DFT results

- InGaZnO<sub>4</sub> (IGZO) (#10), antisite Ga on the Zn sublattice neighboring N replacing O, Ga and Zn ordered in rows, charge +1, spin 1/2, on the O site with 2 Ga and 2 Zn at a mean 2.03 Å, about Cs symmetry, nucleus: Zn with 4 O at 1.93 to 2.02 Å, 2.55 Å from the atom with the most spin: HSE06 (remark: the isotropic part lacks core polarization) principal ⁶⁷Zn hyperfine value (smallest in size) -12.3 MHz, principal ⁶⁷Zn hyperfine value (middle in size) -18.3 MHz, principal ⁶⁷Zn hyperfine value (largest in size) -18.6 MHz
- ZnO (zinc(II) oxide), Sb replacing Zn, charge +2, spin 1/2, about C3v symmetry, nucleus: Zn with 4 O at 1.96 to 2.05 Å, 5.16 Å from the atom with the most spin: HSE06 (remark: this charge is never the stable one; the isotropic part lacks core polarization) principal ⁶⁷Zn hyperfine value (smallest in size) 2.00 MHz, principal ⁶⁷Zn hyperfine value (middle in size) 2.00 MHz, principal ⁶⁷Zn hyperfine value (largest in size) 2.68 MHz
- Si (silicon), substitutional B neighboring substitutional Zn, charge 0, spin 1/2, about Cs symmetry, nucleus: Zn with 3 Si at 2.34 to 2.42 Å, part of the defect, 2.42 Å from the atom with the most spin: HSE06 (remark: the ground state is unsure; probably depends on the cell's size; the isotropic part lacks core polarization) principal ⁶⁷Zn hyperfine value (smallest in size) -4.27 MHz, principal ⁶⁷Zn hyperfine value (middle in size) -32.8 MHz, principal ⁶⁷Zn hyperfine value (largest in size) -38.3 MHz